{"formula": "Cd₆PdRb₂", "sg": "C2/m, #12", "xc": "r2SCAN", "formation energy [eV atom⁻¹]": -0.1}
{"formula": "InSn₂Te₄", "sg": "R3̄m, #166", "xc": "r²SCAN+rVV10", "formation energy [eV atom⁻¹]": -0.3}
{"formula": "CuHf₂Sb₃", "sg": "P4̄m2, #115", "xc": "r2SCAN", "formation energy [eV atom⁻¹]": -0.4}
{"formula": "IrLu₂Ni", "sg": "Fm3̄m, #225", "xc": "r2SCAN", "formation energy [eV atom⁻¹]": -0.8}
{"formula": "Ga₄S₁₂Tl₂Zn₃", "sg": "I4̄, #82", "xc": "r²SCAN+rVV10", "formation energy [eV atom⁻¹]": -0.7}
{"formula": "Ba₂H₆Mg", "sg": "P3̄m1, #164", "xc": "r2SCAN", "formation energy [eV atom⁻¹]": -0.6}
{"formula": "Pt3In2", "sg": "R-3m", "xc": "r2SCAN", "formation energy [eV atom⁻¹]": -0.6}
{"formula": "Li3TcO5", "sg": "P21/m", "xc": "r²SCAN+rVV10", "formation energy [eV atom⁻¹]": -1.8}